Co2 Mo1 V1 (space group Fm-3m) was studied in PBE, from the elastic constants, where its longitudinal sound velocity vl (polycrystalline average) equals 5.76 km s⁻¹, its polycrystalline shear wave velocity vs equals 2.42 km s⁻¹ and its ΘD (elastic) equals 325 K.
As1 Be1 P1 Si1 (space group Cc) was studied in r2SCAN, from the elastic constants, where its longitudinal sound velocity vl (polycrystalline average) equals 7.44 km s⁻¹, its polycrystalline shear wave velocity vs equals 4.58 km s⁻¹ and its ΘD (elastic) equals 574 K.
Within r2SCAN+rVV10, from the elastic constants, F6 He1 K2 Si1 (space group Fm-3m) is found to have a longitudinal sound velocity vl (polycrystalline average) of 4.10 km s⁻¹, a polycrystalline shear wave velocity vs of 2.18 km s⁻¹ and a ΘD (elastic) of 301 K.
Within r2SCAN, from the elastic constants, Ag1 Sc1 Te6 Ti2 (space group P-31m) is found to have a longitudinal sound velocity vl (polycrystalline average) of 3.22 km s⁻¹, a polycrystalline shear wave velocity vs of 1.74 km s⁻¹ and a ΘD (elastic) of 188 K.
CaF2-type PtGa2 was studied in PBEsol, from the elastic constants, where its longitudinal sound velocity vl (polycrystalline average) equals 3.91 km s⁻¹, its polycrystalline shear wave velocity vs equals 1.47 km s⁻¹ and its ΘD (elastic) equals 191 K.
Within r2SCAN, from the elastic constants, CaCu5-type LaCu5 (space group P6/mmm) is found to have a longitudinal sound velocity vl (polycrystalline average) of 4.28 km s⁻¹, a polycrystalline shear wave velocity vs of 1.95 km s⁻¹ and a ΘD (elastic) of 262 K. In the lab, it shows a Debye temperature of 258.9 K (Haucke compound, polycrystal, calorimetric, low-temperature calorimetry).
Ba2SrY4O9 (space group R3) was studied in r2SCAN, from the elastic constants, where its longitudinal sound velocity vl (polycrystalline average) equals 5.85 km s⁻¹, its polycrystalline shear wave velocity vs equals 3.09 km s⁻¹ and its ΘD (elastic) equals 400 K.
Within r2SCAN, from the elastic constants, Al1 Mn1 Pt1 (space group P63/mmc) is found to have a longitudinal sound velocity vl (polycrystalline average) of 4.69 km s⁻¹, a polycrystalline shear wave velocity vs of 2.30 km s⁻¹ and a ΘD (elastic) of 308 K.
N1 Nb1 Ta1 (space group P31m) was studied in PBEsol, from the elastic constants, where its longitudinal sound velocity vl (polycrystalline average) equals 6.36 km s⁻¹, its polycrystalline shear wave velocity vs equals 3.52 km s⁻¹ and its ΘD (elastic) equals 492 K.
Ac1 Ga2 Ru2 (space group I4/mmm) was studied in r2SCAN, from the elastic constants, where its longitudinal sound velocity vl (polycrystalline average) equals 3.59 km s⁻¹, its polycrystalline shear wave velocity vs equals 1.63 km s⁻¹ and its ΘD (elastic) equals 197 K.
Mo2 Pb1 S6 Sn1 (space group Pc) was studied in r2SCAN+rVV10, from the elastic constants, where its longitudinal sound velocity vl (polycrystalline average) equals 3.57 km s⁻¹, its polycrystalline shear wave velocity vs equals 1.86 km s⁻¹ and its ΘD (elastic) equals 185 K.
Within r2SCAN, from the elastic constants, Ga1 H4 Li1 (space group I41/amd) is found to have a longitudinal sound velocity vl (polycrystalline average) of 4.00 km s⁻¹, a polycrystalline shear wave velocity vs of 2.23 km s⁻¹ and a ΘD (elastic) of 331 K.
Within r2SCAN, from the elastic constants, F2 Hg1 Tl1 (space group I4/mmm) is found to have a longitudinal sound velocity vl (polycrystalline average) of 1.96 km s⁻¹, a polycrystalline shear wave velocity vs of 1.09 km s⁻¹ and a ΘD (elastic) of 132 K.
C2 Cu1 K1 (space group P42/mmc) was studied in r2SCAN, from the elastic constants, where its longitudinal sound velocity vl (polycrystalline average) equals 4.80 km s⁻¹, its polycrystalline shear wave velocity vs equals 2.60 km s⁻¹ and its ΘD (elastic) equals 195 K.
Al3 Au1 Gd1 (space group P4/nmm) was studied in r2SCAN, from the elastic constants, where its longitudinal sound velocity vl (polycrystalline average) equals 4.55 km s⁻¹, its polycrystalline shear wave velocity vs equals 2.38 km s⁻¹ and its ΘD (elastic) equals 293 K.
Yb4Sb2O (space group I4/mmm) was studied in r2SCAN, from the elastic constants, where its longitudinal sound velocity vl (polycrystalline average) equals 3.49 km s⁻¹, its polycrystalline shear wave velocity vs equals 2.06 km s⁻¹ and its ΘD (elastic) equals 233 K.
Hf1 Ni1 S2 (space group P3m1) was studied in PBEsol, from the elastic constants, where its longitudinal sound velocity vl (polycrystalline average) equals 5.24 km s⁻¹, its polycrystalline shear wave velocity vs equals 2.76 km s⁻¹ and its ΘD (elastic) equals 360 K.
Be1 Na2 O4 Si1 (space group I-4) was studied in r2SCAN, from the elastic constants, where its longitudinal sound velocity vl (polycrystalline average) equals 7.76 km s⁻¹, its polycrystalline shear wave velocity vs equals 4.37 km s⁻¹ and its ΘD (elastic) equals 650 K.
H1 Rb1 Te2 V2 (space group P4/mmm) was studied in r2SCAN, from the elastic constants, where its longitudinal sound velocity vl (polycrystalline average) equals 3.67 km s⁻¹, its polycrystalline shear wave velocity vs equals 2.25 km s⁻¹ and its ΘD (elastic) equals 254 K.
C7 Cs2 N10 (space group P1) was studied in r2SCAN+rVV10, from the elastic constants, where its longitudinal sound velocity vl (polycrystalline average) equals 3.71 km s⁻¹, its polycrystalline shear wave velocity vs equals 2.04 km s⁻¹ and its ΘD (elastic) equals 177 K.
Ba1 O8 P2 Zn2 (space group P321) was studied in r2SCAN, from the elastic constants, where its longitudinal sound velocity vl (polycrystalline average) equals 5.20 km s⁻¹, its polycrystalline shear wave velocity vs equals 2.26 km s⁻¹ and its ΘD (elastic) equals 306 K.
CdPoO3 (space group Cc) was studied in PBEsol, from the elastic constants, where its longitudinal sound velocity vl (polycrystalline average) equals 3.52 km s⁻¹, its polycrystalline shear wave velocity vs equals 1.36 km s⁻¹ and its ΘD (elastic) equals 168 K.
Hg2TeBr6 (space group P1) was studied in r2SCAN+rVV10, from the elastic constants, where its longitudinal sound velocity vl (polycrystalline average) equals 1.81 km s⁻¹, its polycrystalline shear wave velocity vs equals 0.93 km s⁻¹ and its ΘD (elastic) equals 89 K.
Within r2SCAN, from the elastic constants, Ca1 N2 Zr1 (space group R-3m) is found to have a longitudinal sound velocity vl (polycrystalline average) of 8.42 km s⁻¹, a polycrystalline shear wave velocity vs of 5.17 km s⁻¹ and a ΘD (elastic) of 717 K.
As1 Se1 U1 (space group P4/nmm) was studied in r2SCAN, from the elastic constants, where its longitudinal sound velocity vl (polycrystalline average) equals 4.02 km s⁻¹, its polycrystalline shear wave velocity vs equals 2.34 km s⁻¹ and its ΘD (elastic) equals 270 K.
CuMnSeI (space group P3m1) was studied in r2SCAN+rVV10, from the elastic constants, where its longitudinal sound velocity vl (polycrystalline average) equals 2.75 km s⁻¹, its polycrystalline shear wave velocity vs equals 1.42 km s⁻¹ and its ΘD (elastic) equals 155 K.
Ag1 Bi2 Na1 Te4 (space group P2/m) was studied in r2SCAN+rVV10, from the elastic constants, where its longitudinal sound velocity vl (polycrystalline average) equals 3.11 km s⁻¹, its polycrystalline shear wave velocity vs equals 1.65 km s⁻¹ and its ΘD (elastic) equals 174 K.